{"compound": "Y2PtTe", "space_group": "R-3m", "method": "DFT (PBEsol)", "volume [Å³/atom]": 26.1}
{"compound": "Zr2NbCo4Ge4", "space_group": "Imm2", "method": "SevenNet-0 (machine-learned potential)", "energy of formation [eV/atom]": -0.57}
{"compound": "Cd3PI3", "space_group": "Pm", "system": "silicon substituting for phosphorus, site fraction 1/4", "method": "r2SCAN+D3(BJ)", "net spin moment of the cell [μB]": 1, "largest spin moment on one atom [μB]": 0.243}
{"compound": "Hf2SnS6", "space_group": "P-31m", "system": "2D slab, 2-layer slab", "method": "optB88-vdW", "mean electron mass [m_e]": 0.39}
{"compound": "ThCuAsO", "space_group": "P4/nmm", "method": "r2SCAN meta-GGA", "energy of formation [eV/atom]": -2.14}
{"compound": "Ti5Si3", "space_group": "P63/mcm", "system": "Sb substituting for Si, 1 in 18", "method": "r2SCAN+SOC", "density of states within about 0.4 eV of the Fermi level [states/eV per atom]": 0.660}
{"compound": "ZnGeSbP", "space_group": "I212121", "method": "HSE06 hybrid DFT", "energy of formation [eV/atom]": -0.10}
{"compound": "Y4AgIn", "space_group": "P4/mmm", "method": "r2SCAN meta-GGA", "density of states within about 0.4 eV of the Fermi level [states/eV per atom]": 1.141}